As2Se2S (space group C2/m) was studied in r²SCAN with spin–orbit coupling (remark: The undoped crystal's own electrons and holes change the coefficient by 10 μV/K or more up to 10¹⁹ per cm³ at 900 K, and the second set's often at heavier doping and lower temperature too. Those values hang on the gap, and on giving electrons and holes the same relaxation time. r2SCAN usually makes a gap too narrow. HSE06 gives these bands a gap of 1.18 eV), where its intrinsic Seebeck coefficient at 600 K equals -433 μV K⁻¹ and its intrinsic Seebeck coefficient at 900 K equals -311 μV K⁻¹.

Within r2SCAN meta-GGA, joegoldsteinite (MnCr₂S₄) (remark: without LO-TO splitting) is found to have a highest optical phonon frequency at Γ of 372 cm^-1.

Within r²SCAN+rVV10, Cu(IO₃)₂·2H₂O (space group P2₁/c) is found to have an average on-site IFC (Cu) of 220 N/m, an average on-site IFC (H) of 226 N/m, an average on-site IFC (I) of 602 N/m and an average on-site IFC (O) of 296 N/m.

Within r²SCAN with spin–orbit coupling, holes in As2Te2S (space group R-3m) (remark: The undoped crystal's own electrons and holes change the coefficient by 10 μV/K or more up to 10¹⁸ per cm³ at 600 K and up to 10¹⁹ at 900 K, and the second set's often at heavier doping and lower temperature too. Those values hang on the gap, and on giving electrons and holes the same relaxation time. r2SCAN usually makes a gap too narrow. HSE06 gives these bands a gap of 0.81 eV) is found to have a Seebeck coefficient at 900 K and a carrier concentration of 1e+18 cm⁻³ of 23 μV K⁻¹, a Seebeck coefficient at 900 K and a carrier concentration of 1e+19 cm⁻³ of 432 μV K⁻¹, a Seebeck coefficient at 900 K and a carrier concentration of 1e+20 cm⁻³ of 336 μV K⁻¹ and a Seebeck coefficient at 900 K and a carrier concentration of 1e+21 cm⁻³ of 156 μV K⁻¹.

PdBe5 (space group F-43m) was studied in r2SCAN meta-GGA, where its average on-site IFC (Pd) equals 183 N/m and its average on-site IFC (Be) equals 148 N/m.

covellite CuS (space group P6₃/mmc) was studied in HSE06 with spin–orbit coupling, where its intrinsic σ/τ along the a axis at room temperature equals 400 ×10¹⁸ per Ω m s, its intrinsic σ/τ along the a axis at 600 K equals 400 ×10¹⁸ per Ω m s, its intrinsic σ/τ along the a axis at 900 K equals 390 ×10¹⁸ per Ω m s, its σcc/τ at zero doping and T = 300 K equals 41 ×10¹⁸ per Ω m s, its σcc/τ at zero doping and T = 600 K equals 41 ×10¹⁸ per Ω m s and its σcc/τ at zero doping and T = 900 K equals 41 ×10¹⁸ per Ω m s.

Within r2SCAN meta-GGA, C3 F1 La2 Na1 O9 (space group P-6m2) is found to have a heat of formation of -2.55 eV/atom.

Within r²SCAN+rVV10, P4 S13 V2 (space group P-1) is found to have a heat of formation of -0.52 eV/atom.

Within r2SCAN meta-GGA, F1 Ho1 Mo1 O4 (space group P2₁/c) (at 300 K) is found to have a cubic anharmonicity of the forces at classical thermal amplitudes as a percentage of the harmonic term of 14, a percent 4-phonon contribution to τ⁻¹ of heat-carrying phonons of 15 and a coherence contribution to lattice thermal conductivity in percent of 14.

Within r²SCAN with spin–orbit coupling, holes in Cl2 Ge3 La3 (space group C2/m) (remark: The undoped crystal's own electrons and holes change the coefficient by 10 μV/K or more up to 10²¹ per cm³ at 300 K, up to 10²¹ at 600 K and up to 10²¹ at 900 K, and the second set's often at heavier doping and lower temperature too. Those values, of which some even have their sign reversed, hang on the overlap, and on giving electrons and holes the same relaxation time. r2SCAN can close a real gap. HSE06 gives these bands no gap) is found to have a Seebeck coefficient at 900 K and a carrier concentration of 1e+18 cm⁻³ of -32 μV K⁻¹, a Seebeck coefficient at 900 K and a carrier concentration of 1e+19 cm⁻³ of -32 μV K⁻¹, a Seebeck coefficient at 900 K and a carrier concentration of 1e+20 cm⁻³ of -33 μV K⁻¹ and a Seebeck coefficient at 900 K and a carrier concentration of 1e+21 cm⁻³ of -41 μV K⁻¹.

Within r2SCAN meta-GGA, Al1 N1 O2 Zn2 (space group Cmc2₁) (remark: signs depend on the cell's orientation) is found to have a r33^ion of -0.32 pm/V, a r13^ion of 0.82 pm/V, a r51^ion of 0.36 pm/V, a r23^ion of 0.52 pm/V and a r42^ion of 0.28 pm/V.

Al1 F6 Fe1 (space group R-3) was studied in r²SCAN+U and HSE06, where its highest LO frequency of the IR-active modes equals 750 cm^-1.

monoclinic Ga₂S₃ was studied in r2SCAN meta-GGA (remark: signs depend on the cell's orientation), where its piezoelectric strain constant d11 equals -3.3 pC/N, its piezoelectric strain constant d12 equals 2.6 pC/N, its piezoelectric strain constant d13 equals 0.8 pC/N, its piezoelectric strain constant d15 equals -0.9 pC/N, its piezoelectric strain constant d24 equals 3.6 pC/N and its piezoelectric strain constant d26 equals 3.9 pC/N.

Na1 Nb1 Se2 (space group P6₃/mmc) (at 600 K) was studied in r2SCAN meta-GGA, where its median vg of heat-carrying phonons along the direction of lowest κ equals 1.2 km s⁻¹ and its median relaxation time τ of the heat carriers in the most thermally resistive direction equals 3.5 ps.

Within r2SCAN meta-GGA, La2H4S (space group R-3m) (at 600 K) is found to have a lattice contribution to the thermal conductivity of 6.2 W/m·K, a kL (no isotope scattering) of 6.2 W/m·K, a lattice thermal conductivity at a grain size of 100 nm of 4.7 W/m·K, a phonon thermal diffusivity Dph of 2.7 mm²/s, a heat capacity at constant volume (Cv) of 2.31 MJ/(m³ K) and a heat-capacity-weighted phonon–phonon linewidth in per cent of frequency of 4.2.

Within r2SCAN meta-GGA, Y2O2(CN2) (space group P63/mmc) (at 300 K) is found to have a wavenumber below which modes carry 50% of the heat in a polycrystal with 100 nm grains of 113 cm^-1 and a wavenumber below which modes carry 90% of the heat in a polycrystal with 100 nm grains of 205 cm^-1.